Q: What does rev-vdW-DF2 give for the reaction H2* → 2 H* on Ir(111) precovered with 2.5 (MeCp) per nm² (1.61 nm² cell) (remark: this method missed its lab check on clean surfaces' barriers; the saddle is mainly another motion than the bond's breaking; the clean surface's cell may differ in width; the clean surface's value is doubtful)?
A: The energy of the transition state less that on the clean surface, both relative to the gas is 0.27 eV.

Task: estimate the rev-vdW-DF2 result for the reaction NH3* → NH2* + H* on Ru(0001) precovered with 0.6 cymene per nm² (1.59 nm² cell, cymene: p-cymene) (remark: this method missed its lab check on clean surfaces' barriers; the clean surface's cell may differ in width).
Answer: energy of the transition state less that on the clean surface, both relative to the gas 0.22 eV

Task: estimate the optB88-vdW//rev-vdW-DF2 result for the reaction CH3OH* → CH3* + OH* on Rh(111) precovered with 1.9 acac per nm² (1.57 nm² cell, acac: acetylacetonate) (remark: the same calculation in rev-vdW-DF2 missed its lab check on clean surfaces' barriers; the clean surface's cell may differ in width).
Answer: energy of the transition state less that on the clean surface, both relative to the gas -0.33 eV

Q: What does rev-vdW-DF2 give for the reaction Mo(CH2CHCH2)Cp(CO)2* → MoCp(CO)2* + CH2CHCH2* on Mo(110) precovered with 1.7 CH2CHCH2 per nm² (1.75 nm² of surface per periodic cell) (remark: this method missed its lab check on clean surfaces' barriers; the clean surface's value is doubtful)?
A: The energy of the transition state less that on the clean surface, both relative to the gas is 0.48 eV.

Q: What does optB88-vdW//rev-vdW-DF2 give for the reaction Ni(EtCp)2* → Ni(cyclo[C(CHCH3)CHCHCHCH])(EtCp)* + H* on Al/Ni-terminated NiAl(110) precovered with 12.2 Al per nm² (1.64 nm² of surface per periodic cell) (remark: the same calculation in rev-vdW-DF2 missed its lab check on clean surfaces' barriers; it binds differently on the clean surface)?
A: The energy of the transition state less that on the clean surface, both relative to the gas is -0.36 eV.

Task: estimate the RPBE//rev-vdW-DF2 result for the reaction AlH(CH3)2* → Al(CH3)2* + H* on Al-terminated θ-CuAl2(001) precovered with 2.2 acac per nm² (1.83 nm² cell, acac: acetylacetonate) (remark: the layer has a lower arrangement that the search missed; the surface itself rearranges; counts from the reactant's rearranged layer; the clean surface's cell may differ in width).
Answer: energy of the transition state less that on the clean surface, both relative to the gas 0.67 eV

Task: estimate the r2SCAN+rVV10//rev-vdW-DF2 result for the reaction ScI* → Sc* + I* on Al/Sc-terminated Al3Sc(111) precovered with 13.8 Al per nm² (1.16 nm² of surface per periodic cell) (remark: the same calculation in rev-vdW-DF2 missed its lab check on clean surfaces' barriers; the saddle has no imaginary mode on a rigid slab; the clean surface's value is doubtful).
Answer: energy of the transition state less that on the clean surface, both relative to the gas 0.76 eV

Q: What does rev-vdW-DF2 give for the reaction H2* → 2 H* on Si-terminated tetragonal MoSi2(112) precovered with 16.9 F per nm² (1.24 nm² of surface per periodic cell) (remark: this method missed its lab check on clean surfaces' barriers; the barrier may be too high, as the path starts above the reactants' lowest state; the surface itself rearranges; the layer rearranges into a higher form than its reference, and a lower one may exist; may include a further rebuilding of the surface; the saddle is mainly another motion than the bond's breaking; it binds differently on the clean surface)?
A: The energy of the transition state less that on the clean surface, both relative to the gas is 0.56 eV.

Task: estimate the optB88-vdW//rev-vdW-DF2 result for the reaction SiH3Cl* → SiH2Cl* + H* on Si-terminated CoSi2(111) precovered with 5.4 SiCl per nm² (1.12 nm² of surface per periodic cell) (remark: the same calculation in rev-vdW-DF2 missed its lab check on clean surfaces' barriers; DFT didn't follow the whole path; the clean surface's value is doubtful).
Answer: energy of the transition state less that on the clean surface, both relative to the gas 0.22 eV